compound  space group  system  method  remark  result
PdSi  Pnma  free-standing 1.23 nm thick (001) film, 16 atomic layers, both faces Si-terminated and cut 0.73 Å above the next Pd layer  PBEsol on rescaled r2SCAN geometries  this method missed its lab check on elements' work functions  Φ 4.62 eV
adlayer of C2H5 on the Al-terminated (100) surface of NiAl  -  1.0 nm² surface supercell  rev-vdW-DF2  a forced packing, past saturation  Φ at 10.0 adsorbates per nm² 4.14 eV; average QTAIM (Bader) charge per adsorbate at 10.0 nm⁻² -0.70 e; Φ at 12.1 adsorbates per nm² 3.90 eV; average QTAIM (Bader) charge per adsorbate at 12.1 nm⁻² -0.73 e
tantalum phosphide (TaP)  I4_1md, no. 109  freestanding (001) thin film (t = 2.85 nm), asymmetric slab of 20 atomic layers, Ta-terminated top surface  RPBE on rescaled r2SCAN geometries  this method missed its lab check on elements' work functions  work function Φ averaged over both faces 4.58 eV
ZrN(100) slab, initially bare, with S surface coverage of 1.2 atoms per square nanometre  -  surface unit cell of 0.84 nm²  r2SCAN+rVV10  -  surface work function 3.69 eV; ΔΦ relative to the unmodified surface 1.40 eV
C overlayer of adatoms on Al-terminated Ni2Al3(10-11)  -  1.21 nm² surface supercell  rev-vdW-DF2  the surface itself rearranges; lies above a mixture of thinner and denser layers in rev-vdW-DF2  Φ at 5.8 adsorbates per nm² 4.51 eV; average QTAIM (Bader) charge per adsorbate at 5.8 nm⁻² -2.66 e; Φ at 8.3 adsorbates per nm² 4.47 eV
Ru-Al compound Ru2Al3  I4/mmm, no. 139  freestanding (101) thin film (t = 1.86 nm), 31-atomic-layer slab with two Al-terminated surfaces, each cleaved 0.58 Å above the underlying Al layer  DFT-r2SCAN  this method missed its lab check on elements' work functions  Φ 4.04 eV
nickel (Ni)  Fm-3m, no. 225  freestanding [111]-oriented nanowire, 0.56 nm in diameter,, 14-atom repeat unit  DFT-PBEsol  this method missed its lab check on elements' work functions  Φ 4.39 eV